DFT results

(11-24) twin boundary in WC-type WC; PBEsol + SOC + Landauer transport (remark: the same calculation in r2SCAN missed its lab check on pure metals' clean boundaries; a lower structure may exist); specific resistance: 8.23 fΩ m²; average probability of electron reflection: 67.9 %; Landauer conductance per unit area: 0.08252 ×10¹⁵ S/m²
Ti2AlC [P63/mmc, #194], H interstitial migration; RPBE on rescaled r²SCAN geometries (remark: not checked against measurements); classical (001) in-plane migration barrier (no ZPE): 0.35 eV; diffusion barrier in the (001) plane with r2SCAN zero-point correction: 0.30 eV
gaseous C8H22Cl2N2Si3 (SMILES C[Si](C)(C)N1CCN([Si](C)(C)C)[Si]1(Cl)Cl), from the crystal with space group Pbcn, 4 formula units per primitive cell; rev-vdW-DF2; permanent dipole moment: 2.60 D; average Si-Cl bond distance: 2.071 Å; average Si-N bond distance: 1.733 Å; average Si-C bond distance: 1.877 Å
wurtzite zinc monoxide, substitutional B impurity at the O site (B_O); r2SCAN meta-GGA; net atomic charge of B from Bader analysis, defect charge state +3: 2.40 e